sphalerite ZnSe, C in an interstitial position; DFT-HSE06 (remark: a lower state may be missing; this method missed its lab check on levels); E_ZPL (electron capture, initial charge +1) 1.44 eV; d_FC (electron capture, initial charge state +1) 0.51 eV; average vibrational quantum for electron capture by a centre of charge +1 40 meV; lower limit on the Huang–Rhys factor for electron capture by a center of charge +1 12.7; classical barrier for nonradiative electron capture in the +1 charge state 0.42 eV; PL band maximum ħω_max for radiative capture of a CBM electron in charge state +1 0.93 eV
β-Si3N4 in P63/m, Ag replacing Si; r²SCAN with HSE06 band edges (remark: an unsure finite-size correction); E_ZPL (hole capture, initial charge -3) 3.43 eV; lattice relaxation energy for hole capture by the -3 charge state 0.71 eV; average phonon energy ⟨ħω⟩ for hole trapping at a defect of charge -3 79 meV; Huang–Rhys factor S (lower bound, hole capture, q = -3) 9.0; ΔE_b (classical, nonradiative hole capture, q = -3) 2.61 eV; emission FWHM at room temperature for hole capture in charge state -3 0.58 eV
cubic Y2O3 in Ia-3, Cl replacing O; DFT-HSE06 (remark: a lower state may be missing; this method missed its lab check on levels); E_ZPL (hole capture, initial charge 0) 4.87 eV; lattice relaxation energy for hole capture by the 0 charge state 1.21 eV; average phonon energy ⟨ħω⟩ for hole trapping at a defect of charge 0 52 meV; Huang–Rhys factor S (lower bound, hole capture, q = 0) 23.4; ΔE_b (classical, nonradiative hole capture, q = 0) 2.78 eV; free-to-bound emission peak (radiative hole capture, initial q = 0) 3.66 eV
indium aluminum arsenide (In3AlAs4) in P-43m, Ti in an interstitial position, alloy with an ordered atomic arrangement; DD-RSH-CAM (remark: a lower state may be missing; this method missed its lab check on levels); E_ZPL (electron capture, initial charge +3) 0.80 eV; d_FC (electron capture, initial charge state +3) 0.15 eV; average vibrational quantum for electron capture by a centre of charge +3 28 meV; lower limit on the Huang–Rhys factor for electron capture by a center of charge +3 5.5; classical barrier for nonradiative electron capture in the +3 charge state 0.70 eV; PL band maximum ħω_max for radiative capture of a CBM electron in charge state +3 0.65 eV
yttrium aluminum nitride (YAl3N4) in Cm, Fe replacing Y, alloy with an ordered atomic arrangement; DFT-HSE06 (remark: this method missed its lab check on levels); E_ZPL (hole capture, initial charge -1) 2.91 eV; lattice relaxation energy for hole capture by the -1 charge state 0.66 eV; average phonon energy ⟨ħω⟩ for hole trapping at a defect of charge -1 82 meV; Huang–Rhys factor S (lower bound, hole capture, q = -1) 8.0; ΔE_b (classical, nonradiative hole capture, q = -1) 1.93 eV; free-to-bound emission peak (radiative hole capture, initial q = -1) 2.25 eV
hafnium zirconium oxide (HfZrO4) in P-1, Bi replacing Hf, alloy with an ordered atomic arrangement; r²SCAN with HSE06 band edges (remark: this method missed its lab check on levels); E_ZPL (electron capture, initial charge +1) 3.42 eV; d_FC (electron capture, initial charge state +1) 0.95 eV; average vibrational quantum for electron capture by a centre of charge +1 77 meV; lower limit on the Huang–Rhys factor for electron capture by a center of charge +1 12.4; classical barrier for nonradiative electron capture in the +1 charge state 1.60 eV; spectral width of the emission at room temperature (e⁻ capture, initial q = +1) 0.67 eV
B-Ta2O5 in C2/c, Sn on Ta's site; DD-RSH-CAM (remark: this method missed its lab check on levels); E_ZPL (electron capture, initial charge 0) 3.82 eV; d_FC (electron capture, initial charge state 0) 1.79 eV; average vibrational quantum for electron capture by a centre of charge 0 50 meV; lower limit on the Huang–Rhys factor for electron capture by a center of charge 0 35.9; classical barrier for nonradiative electron capture in the 0 charge state 0.58 eV; PL band maximum ħω_max for radiative capture of a CBM electron in charge state 0 2.03 eV
ferroelectric LiNbO3 in R3c, C replacing O; r²SCAN with HSE06 band edges; E_ZPL (hole capture, initial charge -2) 3.07 eV; lattice relaxation energy for hole capture by the -2 charge state 0.96 eV; average phonon energy ⟨ħω⟩ for hole trapping at a defect of charge -2 72 meV; Huang–Rhys factor S (lower bound, hole capture, q = -2) 13.5; ΔE_b (classical, nonradiative hole capture, q = -2) 1.15 eV; emission FWHM at room temperature for hole capture in charge state -2 0.66 eV